| formula | symmetry | system | method | remark | result |
|---|---|---|---|---|---|
| OsAl | Pm-3m | Ta migration by the vacancy mechanism, on Al's site, paired with a vacancy of Al | RPBE on r2SCAN geometries | not checked against measurements; activation energies built on it missed their lab check | 3D migration barrier 4.68 eV; E$_{saddle}$,max (solute hops) − E$_{min}$ (solute–vacancy pair) 4.68 eV |
| Ru$_{2}$Al$_{3}$ | I4/mmm | vacancy-mediated Ta diffusion, initial configuration Ta on Ru site plus V(Ru), ground-state pair has Ta shifted to the Al site | PBEsol on r2SCAN geometries | not checked against measurements; an upper bound; activation energies built on it missed their lab check | migration barrier within the (001) plane 3.38 eV; E$_{m}$ (3D), upper bound 9.02 eV; E$_{saddle}$,max (solute hops) − E$_{min}$ (solute–vacancy pair) 2.11 eV |
| IrO$_{2}$ | P4$_{2}$/mnm | migration of the Mn interstitial | optB86b-vdW on r2SCAN geometries | not checked against measurements | activation energy for migration in the [001] direction 0.30 eV; 3D migration barrier 1.87 eV; solution energy at the highest saddle point, relative to bulk Mn 1.81 eV |
| CuAu-type InGaAs$_{2}$ | - | migration of the Pd interstitial, an ordered alloy, path: the lowest for long-range travel within one plane, charge 0 | HSE06 | not checked against measurements | migration energy ΔE$_{m}$ 0.19 eV |
| diffusion of the interstitial H along the coherent interface of C54 TiSi2(001) with O-terminated α-quartz SiO2(0001) | - | 1:1 surface cell match, 0.1° rotation, SiO$_{2}$ strained by -2.9% and -3.4%, a < b < c setting | PBEsol | the same calculation in r2SCAN missed its lab check; an idealized interface | energy barrier to migration along [110] 0.61 eV; E$_{m}$ (in-plane, ⊥ [110]) 0.61 eV; excess migration barrier over bulk for the easiest direction 0.17 eV; migration barrier in the easiest direction minus the bulk's, plus the segregation energy -0.22 eV |
| HfB$_{2}$ | P6/mmm | migration of the Mo interstitial | r2SCAN | not checked against measurements; a lower path may be missing | migration barrier within the (001) plane 2.07 eV; E$_{m}$ (3D), upper bound 2.22 eV; interstitial migration energy E$_{m}$ along a path that never takes a substitutional site 0.95 eV |
| diffusion of the pair of substitutional S and a vacancy on Al sites along the (112)[1-10] symmetric tilt grain boundary in θ-CuAl2 | - | - | PBEsol | not checked against measurements; the defect's lowest form includes an antisite, and might come apart; a path might leave an antisite behind; a lower path may exist | energy barrier to migration along [1$\bar{1}$0] 1.25 eV; energy barrier to migration along [11$\bar{1}$] 1.25 eV; excess migration barrier over bulk for the easiest direction 0.39 eV; migration barrier in the easiest direction minus the bulk's, plus the segregation energy -0.71 eV |
| sinoite (Si$_{2}$N$_{2}$O) | - | migration of the C interstitial, path: the lowest for long-range travel, charge 0 | PBEsol | not checked against measurements | migration energy ΔE$_{m}$ 3.43 eV |
| TiSi2 | Cmcm | Al migration by the interstitial mechanism, axes a < c < b | optB86b-vdW on r2SCAN geometries | not checked against measurements | migration barrier within the (010) plane 1.12 eV; 3D migration barrier 1.88 eV; solution energy at the highest saddle point, relative to bulk Al 5.24 eV |
| V2N | P-31m | Sb migration by the interstitial mechanism | PBEsol on r2SCAN geometries | not checked against measurements | migration barrier within the (001) plane 2.51 eV; E$_{m}$ (3D), upper bound 3.29 eV; solution energy at the highest saddle point, relative to bulk Sb 9.64 eV |
| Zr | P63/mmc | Ir migration by the interstitial mechanism | optB86b-vdW on r2SCAN geometries | not checked against measurements; a lower path may be missing; activation energies built on it missed their lab check | 3D migration barrier 0.33 eV |
| Ti$_{3}$SiC$_{2}$ | P6$_{3}$/mmc | vacancy-mediated vanadium diffusion, Si-site substitutional–vacancy pair, vacancy also on the Si site | optB86b-vdW on r2SCAN geometries | not checked against measurements; activation energies built on it missed their lab check | migration barrier within the (001) plane 0.89 eV; E$_{saddle}$,max (solute hops) − E$_{min}$ (solute–vacancy pair) 0.89 eV |